Calculated properties

[optB88-vdW//r2SCAN+rVV10] amorphous SiO2 with 4.1 OH per nm², reaction O-H* + MoCl5 → O-MoCl4* + HCl at a full inhibitor layer of butyltrihydroxysilane (bound by Si(nBu)(OH)3 + H* → SiC4H11O2* + H2O; 2.8 per nm²), 1.45 nm² cell (remark: not checked against measurements; one patch of a glass that a learned potential made; the slab has a lower form): transition-state energy (relative to the separated reactants) = 0.43 eV, activation barrier (from the adsorbed state) = 1.66 eV, shift of the transition-state energy by the inhibitor (inhibited less uninhibited surface, each at its best site) = 1.05 eV, reaction energy (from the separated reactants to the adsorbed products) = 0.09 eV, reaction energy (from the separated reactants to the separated products) = -0.02 eV
[rev-vdW-DF2//r2SCAN+rVV10] bare Ru(0001) slab, reaction [C4H9S]* + HfCpCl3 → Cl* + [C4H9S]Hf(C5H5)Cl2 (HfCpCl3 = trichloro(cyclopentadienyl)hafnium) at a full inhibitor layer of butanethiol (bound by BuSH → C4H9S* + ½ H2; 5.7 per nm²), lateral cell area: 1.57 nm² (remark: not checked against measurements; from a constrained structure, not a true saddle): transition-state energy (relative to the separated reactants) = 4.24 eV, activation barrier (from the adsorbed state) = 4.68 eV
[HSE06-D3(BJ)//r2SCAN+rVV10] amorphous Si3N4, surface groups: 4.3 NH2/nm² + 4.3 NH/nm², reaction [C5H9O2]* + HfCl4 → Cl* + [C5H9O2]HfCl3 at a full inhibitor layer of pivalic acid (bound by tBuCOOH + NH2* → C5H9O2* + NH3; 3.4 per nm²), less one molecule per cell,, lateral cell area: 1.16 nm² (remark: not checked against measurements; an unconfirmed saddle; its edge-sharing tetrahedra may be unusually reactive; one patch of a glass that a learned potential made; the slab has a lower form): transition-state energy (relative to the separated reactants) = 0.50 eV, activation barrier (from the adsorbed state) = 1.97 eV
[ωB97M-V//r2SCAN+rVV10] amorphous Al2O3 with 7.2 OH/nm², reaction O-H* + HfCl4 → O-HfCl3* + HCl at a full inhibitor layer of butylphosphonic acid (bound by BuPO3H2 + OH* → PC4H10O3* + H2O; 5.4 per nm²), lateral cell area: 1.11 nm² (remark: not checked against measurements; from a constrained structure, not a true saddle; one patch of a glass that a learned potential made; the reference layer relaxed to a lower form; the slab has a lower form): transition-state energy (relative to the separated reactants) = 5.91 eV, activation barrier (from the adsorbed state) = 6.37 eV, shift of the transition-state energy by the inhibitor (inhibited less uninhibited surface, each at its best site) = 7.83 eV
[rev-vdW-DF2//r2SCAN+rVV10] bare W(110), reaction W(CO)6 → W(CO)5* + CO*, 1.13 nm² cell (remark: r2SCAN+rVV10 missed its lab check on barriers; a lower path may exist; other bonds change too): transition-state energy (relative to the separated reactants) = -4.61 eV
[ωB97M-V//r2SCAN+rVV10] amorphous HfO2 with 6.7 OH/nm², reaction Hf(NMe2)4 → HfC8H24N4(H)* (in which the surface's O-H bond parts, with what it took from the surface in brackets; Hf(NMe2)4 = tetrakis(dimethylamido)hafnium), lateral cell area: 1.19 nm² (remark: r2SCAN+rVV10 missed its lab check on barriers; from a constrained structure, not a true saddle; one patch of a glass that a learned potential made): transition-state energy (relative to the separated reactants) = -2.64 eV
[rev-vdW-DF2//r2SCAN+rVV10] bare Cu(111) slab, reaction Ru(EtCp)2 → C14H17Ru* + H* (by C-H scission; Ru(EtCp)2 = bis(ethylcyclopentadienyl)ruthenium) at a full inhibitor layer of pyrrole (bound by pyrrole → C4H4N* + ½ H2; 4.0 per nm²), lateral cell area: 1.48 nm² (remark: not checked against measurements): transition-state energy (relative to the separated reactants) = 1.08 eV, activation barrier (from the adsorbed state) = 2.00 eV, shift of the transition-state energy by the inhibitor (inhibited less uninhibited surface, each at its best site) = 0.74 eV
[r2SCAN+rVV10] clean TiN(100) surface, reaction [C5H4N]* + Hf(NMe2)4 → NMe2* + [C5H4N]Hf(NMe2)3* (Hf(NMe2)4 = tetrakis(dimethylamido)hafnium) at a full inhibitor layer of pyridine (bound by pyridine → C5H4N* + ½ H2; 4.5 per nm²), less one molecule per cell,, lateral cell area: 1.78 nm² (remark: not checked against measurements; from a constrained structure, not a true saddle): transition-state energy (relative to the separated reactants) = 2.51 eV